Computed values

- bare W(110) surface, MoCl5 adsorbed on a full inhibitor layer of (dimethylamino)dimethyl(octyl)silane (bound by SiMe2(nOct)(NMe2) → SiC11H26N* + CH3*; 1.3 per nm²), less one molecule per cell,, 1.48 nm² cell: transition-state theory on optB88-vdW//r2SCAN+rVV10 (remark: not checked against measurements; the inhibitors move aside, over an unknown barrier; with estimated vibrations) Arrhenius E_a for molecular desorption at 400 °C 6.31 eV, log10 of the rate coefficient for molecular desorption in s⁻¹ at 250 °C -42.2, log10 of the rate coefficient for molecular desorption in s⁻¹ at 400 °C -28.6, log10 of the rate coefficient for molecular desorption in s⁻¹ at 550 °C -20.0
- non-crystalline SiO2 with 4.1 surface OH groups per square nanometer, MoCl5 adsorbed on a full inhibitor layer of methanesulfonic acid (bound by MeSO3H + OH* → CH3SO3* + H2O; 3.4 per nm²), less one molecule per cell,, 1.45 nm² cell: transition-state theory on optB88-vdW//r2SCAN+rVV10 (remark: not checked against measurements; one patch of a glass that a learned potential made; the slab has a lower form; with estimated vibrations) Arrhenius E_a for molecular desorption at 400 °C 1.02 eV, log10 of the rate coefficient for molecular desorption in s⁻¹ at 250 °C 8.3, log10 of the rate coefficient for molecular desorption in s⁻¹ at 400 °C 10.6, log10 of the rate coefficient for molecular desorption in s⁻¹ at 550 °C 11.9
- amorphous Si3N4 with 4.3 NH2 and 4.3 NH per nm², tetrakis(dimethylamido)hafnium adsorbed on a full inhibitor layer of 1,2,4-triazole (bound by triazole + NH2* → C2H2N3* + NH3; 3.4 per nm²), less one molecule per cell,, 1.16 nm² cell: transition-state theory on HSE06-D3(BJ)//r2SCAN+rVV10 (remark: not checked against measurements; one patch of a glass that a learned potential made; the slab has a lower form; with estimated vibrations) Arrhenius E_a for molecular desorption at 250 °C 1.10 eV, log10 of the rate coefficient for molecular desorption in s⁻¹ at 150 °C 9.3, log10 of the rate coefficient for molecular desorption in s⁻¹ at 250 °C 11.8